Computed values

We ran transition-state theory on rev-vdW-DF2//r2SCAN+rVV10 on the reaction O-H* + HfCp(OMe)3 → O-Hf(OMe)3* + CpH (HfCp(OMe)3 = (cyclopentadienyl)trimethoxohafnium) at a full inhibitor layer of aniline (bound by aniline + OH* → C6H6N* + H2O; 4.2 per nm²), less one molecule per cell, on OH-terminated amorphous HfO₂ (6.7 OH nm⁻²) (A = 1.19 nm², P = 10 Pa) (remark: not checked against measurements; a higher saddle may lie on the way; one patch of a glass that a learned potential made; the top may be a constrained point on the way into the layer; with estimated vibrations) and found that its log10(net TOF / s⁻¹) at 150 °C, without competing reactions is -11.3, its log10(net TOF / s⁻¹) at 250 °C, without competing reactions is -10.9 and its log10(net TOF / s⁻¹) at 350 °C, without competing reactions is -10.6. When the reaction CoCp(CO)2 → Co(C5H5)(CO)* + CO (CoCp(CO)2 = dicarbonyl(cyclopentadienyl)cobalt) at a full inhibitor layer of acetic acid (bound by AcOH + OH* → C2H3O2* + H2O; 0.7 per nm²) on SiOCH model surface of methylated a-SiO₂ (2.8 Si-CH₃/nm², 1.4 OH/nm²) (A = 1.45 nm², P = 10 Pa) is calculated with transition-state theory on optB88-vdW//r2SCAN+rVV10 (remark: not checked against measurements; one patch of a glass that a learned potential made; the slab may have a lower form; with estimated vibrations), the log10(net TOF / s⁻¹) at 150 °C, without competing reactions is -16.2, the log10(net TOF / s⁻¹) at 250 °C, without competing reactions is -13.2 and the log10(net TOF / s⁻¹) at 350 °C, without competing reactions is -11.2. We ran transition-state theory on rev-vdW-DF2//r2SCAN+rVV10 on the reaction CHO2* + H2 → HCOOH + H* at a full inhibitor layer of HCOOH (bound by HCOOH → CHO2* + ½ H2; 5.6 per nm²) on bare TiN(100) (1.78 nm² cell, gas at 10 Pa) (remark: r2SCAN+rVV10 missed its lab check on layers' densities and losses; a higher saddle may lie on the way) and found that its log10(net TOF / s⁻¹) at 150 °C, without competing reactions is -24.9, its log10(net TOF / s⁻¹) at 250 °C, without competing reactions is -18.7, its log10(net TOF / s⁻¹) at 350 °C, without competing reactions is -14.5 and its log10(net TOF / s⁻¹) at 450 °C, without competing reactions is -11.6. We ran transition-state theory on optB88-vdW//r2SCAN+rVV10 on the reaction HfCl4 → HfCl3* + Cl* at a full inhibitor layer of phenol (bound by phenol → C6H5O* + ½ H2; 2.7 per nm²), less one molecule per cell, on W (110), bare (A = 1.48 nm², P = 10 Pa) (remark: not checked against measurements; the product can fall back, so it assumes a further step that takes 1 s; with estimated vibrations) and found that its log10(net TOF / s⁻¹) at 150 °C, without competing reactions is -6.7, its log10(net TOF / s⁻¹) at 250 °C, without competing reactions is -5.4 and its log10(net TOF / s⁻¹) at 350 °C, without competing reactions is -4.4.